Computed values

r2SCAN with HSE06 band edges predicts that a Bi antisite on the Ag site in triclinic AgBi3O2(PO4)2 in P1, No. 1 (Δμ from equilibrium with the host's decomposition products) (remark: further charges may be stable) has a formation energy (charge +2, Fermi level at VBM) of -2.57 eV and a formation energy (charge +1, Fermi level at VBM) of 0.04 eV.
r2SCAN with HSE06 band edges predicts that Ti-site vanadium in orthorhombic TiGeO4 in Cmmm, No. 65 has a photoluminescence linewidth at room temperature for recombination of a valence-band hole with the defect in charge state 0 of 0.64 eV.
r2SCAN gives the Mn–vacancy pair moving on the Ti sublattice in orthorhombic titanium disilicide (TiSi2) in Fddd, No. 70 (C54) a barrier to migration in the [0 1 1] direction of 4.08 eV, a max. E_TS over solute jumps of 2.69 eV and an upper limit of the migration energy for three-dimensional diffusion of 4.20 eV.
r2SCAN predicts that the (110) surface of ZrW2 in Fd-3m (ending in ZrW over W) has a vacuum work function of 3.95 eV.
r2SCAN gives the (100) surface of Ba4Sn3O10 in I4/mmm (ending in Ba4Sn3O10 over Ba4Sn3O10, from the bulk band edges) a conduction band minimum below the vacuum level of 2.68 eV.
r2SCAN predicts that a (112) slab of kesterite CZGeS in I-4, No. 82 (terminated by S (out of 4 S), with Cu2ZnGe beneath and, on the other side, terminated by 3 S (out of 4 S), with Cu2ZnGe beneath) has a mean surface excess energy per unit area of 0.64 J m-2 and a tensile surface stress averaged over both faces and all in-plane directions of -0.2 N/m.
r2SCAN gives a (001) slab of monoclinic bilayer calcium ruthenate (Ca3Ru2O7) in P2/c, No. 13 (terminated by O (out of CaO), with Ca (out of CaO), O, RuO, CaO, RuO, O, CaO, CaO and O beneath) a perpendicular relaxation of the outermost oxygen atoms away from the slab's central plane of -0.04 Å.
r2SCAN gives the (101) surface of Tb3NiSi2 in Pnma (ending in Tb over Tb and TbSi) an average surface stress (f_xx + f_yy)/2 (positive in tension) of 0.8 N/m.
HSE06 gives the (110) surface of Cu2Te2O5Cl2 in P-4 (ending in O over Cl, from the bulk band edges) an E_vac − E_VBM of 7.46 eV.
r2SCAN predicts that the (100) surface of Sr3SiO5 in P4/ncc (ending in Sr over O) has a perpendicular relaxation of the outermost strontium atoms away from the slab's central plane of -0.11 Å.
r2SCAN+U gives a (010) slab of monoclinic BaVAs2O8 in P2_1/c, No. 14 (O-terminated, with O, As and O beneath, from the bulk band edges) an E_vac − E_VBM of 7.63 eV.
r2SCAN predicts that the B–Au complex (B_Si–Au_Si) in elemental silicon (Si) (remark: at or just beyond a band edge in HSE06) has a charge-state transition level (2+/+) referenced to the VBM of -0.18 eV.